At the r²SCAN+U level, barium hexafluoronickelate(IV) (BaNiF6) (R-3m) shows a mean atomic volume of 13.5 Å^3/atom.
According to HSE06 hybrid DFT, Dy2MgO2Cl4 (P-4m2) (remark: 4f levels left out) has a computed band gap of 5.91 eV.
According to the Wannier-Mott model (on r²SCAN's masses and permittivity), CuGa2S3Br (Cm) has an a_exc (Wannier-Mott) of 16.6 Å and a Wannier-Mott exciton binding energy of 0.075 eV.
At the DFT (PBEsol) level, La3GaH (Pm-3m) shows a total magnetic moment per atom of 0.00 μ_B/atom.
At the derived from HSE06 and from r²SCAN's bands fitted to HSE06's (with spin-orbit coupling) level, wolframite indium orthotantalate (P2/c) (temperature: 300, bands: hse06, carriers: holes, doping: 19) shows a computed E_gap with SO coupling of 5.33 eV.
According to r²SCAN+rVV10, CaHg5TlF (P4/nmm) has a total magnetic moment per atom of 0.00 μ_B/atom.
At the DFT (PBEsol) level, Ac3InN (Pm-3m) shows an electrical resistivity at 300 K of 35.4 μΩ-cm.
According to r2SCAN meta-GGA, TiH4As2O9 (Iba2) has a density of 3.36 g/cm3 and an E_coh of 4.38 eV/atom. Experimentally, TiH4As2O9 (α, P21/c) has a density of 3.34 g/cm³.